Computed values

BaSbO₃ (R3̄) was studied in r²SCAN, where its formation energy equals -2.2 eV per atom.

Within r²SCAN+rVV10, SbSeI (antimony selenide iodide) (Pmn2₁) is found to have a formation energy of -0.3 eV per atom. As measured, SbSeI (Pnma) has a formation enthalpy of -22.3 kcal/mol (vapour pressure measurement).

SrTiO₃ (strontium titanium oxide) (Ima2) was studied in r²SCAN, where its formation energy equals -3.5 eV per atom. When SrTiO3 (Pm-3m) is measured, the formation enthalpy is -398.9 kcal/mol.

Within r²SCAN, BaAlGe (P6̄m2) is found to have a formation energy of -0.6 eV per atom.

NaSb(PO4)2 (C2/m) was studied in r²SCAN, where its formation energy equals -2.1 eV per atom.

Y2Sc2Pb2C (I4/mmm) was studied in r²SCAN, where its formation energy equals -0.9 eV per atom.

Within r²SCAN+rVV10, BaTiSe₃ (barium titanium selenide) (Cmc2₁) is found to have a formation energy of -1.8 eV per atom.

Hg₇Br₄ (C2/m) was studied in r²SCAN+D4, where its formation energy equals -0.3 eV per atom.

Ca5Al2Sb6 (Pbam) was studied in r²SCAN, where its formation energy equals -0.9 eV per atom.

Li₂SrMg₃ (P6/mmm) was studied in r²SCAN, where its formation energy equals 0.0 eV per atom.

Within r²SCAN+rVV10, LaBi₂Te (Cmcm) is found to have a formation energy of -0.9 eV per atom.

Within r²SCAN, Ta₂Ni₂H₃ (Pmc2₁) is found to have a formation energy of -0.2 eV per atom.

HfRe2 (Fd-3m) was studied in r²SCAN, where its formation energy equals -0.4 eV per atom.

Rb₂GeI₂Br₂ (I4/mmm) was studied in r²SCAN+rVV10, where its formation energy equals -1.3 eV per atom.

Na₂GeS₃ (P2₁/c) was studied in r²SCAN, where its formation energy equals -1.0 eV per atom.

Within HSE, GeSiO4 (P-421m) is found to have a formation energy of -2.2 eV per atom.

ordered Ba₀.₅Sr₀.₅Si₂ (P3̄m1) (no spin) was studied in r²SCAN, where its formation energy equals -0.4 eV per atom.

Within r²SCAN, SrGa2SbH2 (Cm) is found to have a formation energy of -0.4 eV per atom.

Within r²SCAN, Na₃SbS₃ (sodium thioantimonate(III)) (P2₁3) is found to have a formation energy of -1.0 eV per atom.

Within r²SCAN, Re₈RuAl₂Si₃ (P4/mmm) (no spin) is found to have a formation energy of -0.3 eV per atom.

Within r²SCAN+rVV10, ScCuCdP₂ (P3m1) is found to have a formation energy of -0.7 eV per atom.

BaCdSbP (P4/nmm) was studied in GGA-PBEsol, where its formation energy equals -0.7 eV per atom.

LiCu₃N (Pm3̄m) was studied in r²SCAN, where its formation energy equals 0.1 eV per atom.

Within vdW-DF3-opt2, Y₂IrBr₂ (P6₃/mmc) is found to have a formation energy of -1.3 eV per atom.